Simulation summary

an independent-particle absorption spectrum (r2SCAN, shifted to HSE06's gap) run on NaTl2LuF6 [C2/m, no. 12], gap: HSE06, wavelength: 589, thickness: 500 finished: calculated absorption onset relative to the band gap = 0.02 eV, spread in the absorption edge across light polarizations = 0.15 eV, abs. coeff. (589 nm) = 0.00 per μm, theoretical maximum solar cell efficiency for a film 500 nm thick = 0.0 %, n at 589 nm = 1.74, 589 nm birefringence = 0.002
an independent-particle absorption spectrum (r2SCAN, shifted to HSE06's gap) run on KLi2TaO4 [Ama2, no. 40], gap: HSE06, wavelength: 589, thickness: 500 finished: calculated absorption onset relative to the band gap = 0.79 eV, spread in the absorption edge across light polarizations = 0.13 eV, abs. coeff. (589 nm) = 0.00 per μm, theoretical maximum solar cell efficiency for a film 500 nm thick = 0.0 %, Abbe value = 47.7
an independent-particle absorption spectrum (r2SCAN, shifted to HSE06's gap) run on Ca2RhNbO6 [P21/c], gap: HSE06, wavelength: 589, thickness: 500 finished: calculated absorption onset relative to the band gap = 0.25 eV, spread in the absorption edge across light polarizations = 0.86 eV, abs. coeff. (589 nm) = 0.75 per μm, theoretical maximum solar cell efficiency for a film 500 nm thick = 20.2 %, n at 589 nm = 2.74, 589 nm birefringence = 0.113
r2SCAN+rVV10 run on Si6C8N3F15 [P3, no. 143], gap: own, wavelength: 589, thickness: 500 finished: calculated absorption onset relative to the band gap = 0.00 eV, calculated Kane energy EP of the lowest direct interband transition = 2.49 eV, n at 589 nm = 1.64, 589 nm birefringence = 0.234
an independent-particle absorption spectrum (r2SCAN+rVV10, shifted to HSE06's gap) run on Lu2CdSe4 [Fd-3m, no. 227], gap: HSE06, wavelength: 589, thickness: 500 finished: calculated absorption onset relative to the band gap = 0.15 eV, spread in the absorption edge across light polarizations = 0.00 eV, abs. coeff. (589 nm) = 1.21 per μm, theoretical maximum solar cell efficiency for a film 500 nm thick = 21.2 %, n at 589 nm = 2.69, 589 nm birefringence = 0.000
an independent-particle absorption spectrum (r2SCAN+rVV10, shifted to HSE06's gap) run on LiTaMoO6 [P21212], gap: HSE06, wavelength: 589, thickness: 500 finished: calculated absorption onset relative to the band gap = 0.05 eV, spread in the absorption edge across light polarizations = 0.05 eV, abs. coeff. (589 nm) = 0.00 per μm, theoretical maximum solar cell efficiency for a film 500 nm thick = 0.0 %, Abbe value = 26.6
an independent-particle absorption spectrum (r2SCAN+rVV10, shifted to G0W0's gap) run on spinel ZnSc2S4, gap: G0W0, wavelength: 480, thickness: 500 finished: calculated absorption onset relative to the band gap = 1.06 eV, n at 480 nm = 2.70, 480 nm birefringence = 0.000
an independent-particle absorption spectrum (r2SCAN, shifted to HSE06's gap) run on Tl2HgZnF6 [R-3, no. 148], gap: HSE06, wavelength: 589, thickness: 500 finished: calculated absorption onset relative to the band gap = 0.25 eV, spread in the absorption edge across light polarizations = 0.00 eV, abs. coeff. (589 nm) = 0.00 per μm, theoretical maximum solar cell efficiency for a film 500 nm thick = 0.0 %, n at 589 nm = 1.86, 589 nm birefringence = 0.003
an independent-particle absorption spectrum (r2SCAN+U, shifted to HSE06's gap) run on Li5Cr3O8 [P1, no. 1], gap: HSE06, wavelength: 589, thickness: 500 finished: calculated absorption onset relative to the band gap = 0.00 eV, spread in the absorption edge across light polarizations = 0.00 eV, abs. coeff. (589 nm) = 24.23 per μm, theoretical maximum solar cell efficiency for a film 500 nm thick = 26.5 %, n at 589 nm = 2.52, 589 nm birefringence = 0.546
an independent-particle absorption spectrum (r2SCAN, shifted to HSE06's gap) run on Lu2TaO4(AsO4) [I-4, no. 82], gap: HSE06, wavelength: 589, thickness: 500 finished: calculated absorption onset relative to the band gap = 0.14 eV, n at 589 nm = 2.02, 589 nm birefringence = 0.073
an independent-particle absorption spectrum (r2SCAN+rVV10, shifted to HSE06's gap) run on Tl2Ba2Se3 [R-3m, no. 166], gap: HSE06, wavelength: 589, thickness: 500 finished: calculated absorption onset relative to the band gap = 0.34 eV, spread in the absorption edge across light polarizations = 0.23 eV, abs. coeff. (589 nm) = 0.00 per μm, theoretical maximum solar cell efficiency for a film 500 nm thick = 10.7 %
an independent-particle absorption spectrum (r2SCAN, shifted to HSE06's gap) run on BaHfN2 [P4/nmm, no. 129], gap: HSE06, wavelength: 450, thickness: 500 finished: calculated absorption onset relative to the band gap = 0.04 eV, n at 450 nm = 2.85, 450 nm birefringence = 0.328
an independent-particle absorption spectrum (r2SCAN+rVV10, shifted to HSE06's gap) run on Cs2PtP2 [Cmcm, no. 63], gap: HSE06, wavelength: 589, thickness: 500 finished: calculated absorption onset relative to the band gap = 0.48 eV, spread in the absorption edge across light polarizations = 0.38 eV, abs. coeff. (589 nm) = 1.72 per μm, theoretical maximum solar cell efficiency for a film 500 nm thick = 19.6 %, n at 589 nm = 3.53, 589 nm birefringence = 1.355
an independent-particle absorption spectrum (r2SCAN, shifted to HSE06's gap) run on Lu2TiO5 [C2/m, no. 12], gap: HSE06, wavelength: 589, thickness: 500 finished: calculated absorption onset relative to the band gap = 0.30 eV, n at 589 nm = 2.11, 589 nm birefringence = 0.042
an independent-particle absorption spectrum (r2SCAN+U, shifted to HSE06's gap) run on NaTi2O4 [P1], gap: HSE06, wavelength: 589, thickness: 500 finished: calculated absorption onset relative to the band gap = 0.12 eV, n at 589 nm = 1.94, 589 nm birefringence = 0.252
an independent-particle absorption spectrum (r2SCAN, shifted to G0W0's gap) run on ThNF [R-3m, no. 166], gap: G0W0, wavelength: 589, thickness: 500 finished: calculated absorption onset relative to the band gap = 0.74 eV, spread in the absorption edge across light polarizations = 0.84 eV, abs. coeff. (589 nm) = 0.00 per μm, theoretical maximum solar cell efficiency for a film 500 nm thick = 0.2 %, n at 589 nm = 2.23, 589 nm birefringence = 0.094
an independent-particle absorption spectrum (r2SCAN, shifted to HSE06's gap) run on NaCuSe [P63/mmc, no. 194], gap: HSE06, wavelength: 808, thickness: 500 finished: calculated absorption onset relative to the band gap = 0.00 eV, n at 808 nm = 2.70, 808 nm birefringence = 0.688
an independent-particle absorption spectrum (r2SCAN+rVV10, shifted to HSE06's gap) run on ZrI2Cl [Pmmn], gap: HSE06, wavelength: 589, thickness: 500 finished: calculated absorption onset relative to the band gap = 0.36 eV, theoretical maximum solar cell efficiency for a film 500 nm thick = 19.0 %, 589 nm birefringence = 1.336
an independent-particle absorption spectrum (r2SCAN+rVV10, shifted to HSE06's gap) run on vacancy-ordered double perovskite Rb2HfBr6 [Fm-3m], gap: HSE06, wavelength: 589, thickness: 500 finished: calculated absorption onset relative to the band gap = 0.14 eV, n at 589 nm = 1.93, 589 nm birefringence = 0.000
an independent-particle absorption spectrum (r2SCAN+D3, shifted to HSE06's gap) run on NaSb4F13 [P1, no. 1], gap: HSE06, wavelength: 589, thickness: 500 finished: calculated absorption onset relative to the band gap = 0.31 eV, spread in the absorption edge across light polarizations = 0.02 eV, abs. coeff. (589 nm) = 0.00 per μm, theoretical maximum solar cell efficiency for a film 500 nm thick = 0.0 %, n at 589 nm = 1.67, 589 nm birefringence = 0.075
an independent-particle absorption spectrum (PBE, shifted to HSE06's gap) run on Ba3Er4O9 [R3, no. 146], gap: HSE06, wavelength: 589, thickness: 500 (remark: 4f levels left out) finished: calculated absorption onset relative to the band gap = 0.11 eV, spread in the absorption edge across light polarizations = 0.26 eV, abs. coeff. (589 nm) = 0.00 per μm, theoretical maximum solar cell efficiency for a film 500 nm thick = 0.0 %, n at 589 nm = 2.01, 589 nm birefringence = 0.026
an independent-particle absorption spectrum (r2SCAN+D4, shifted to HSE06's gap) run on BiTeCl [P3m1, no. 156], gap: HSE06, wavelength: 589, thickness: 500 finished: calculated absorption onset relative to the band gap = 0.28 eV, spread in the absorption edge across light polarizations = 0.27 eV, abs. coeff. (589 nm) = 0.78 per μm, theoretical maximum solar cell efficiency for a film 500 nm thick = 18.2 %
an independent-particle absorption spectrum (r2SCAN+rVV10, shifted to HSE06's gap) run on TlYSe2 [R-3m, no. 166], gap: HSE06, wavelength: 589, thickness: 500 finished: calculated absorption onset relative to the band gap = 1.11 eV, spread in the absorption edge across light polarizations = 0.05 eV, abs. coeff. (589 nm) = 0.00 per μm, theoretical maximum solar cell efficiency for a film 500 nm thick = 3.9 %
an independent-particle absorption spectrum (r2SCAN, shifted to G0W0's gap) run on ZnNH [Cc], gap: G0W0, wavelength: 589, thickness: 500 finished: calculated absorption onset relative to the band gap = 0.02 eV, n at 589 nm = 2.13, 589 nm birefringence = 0.218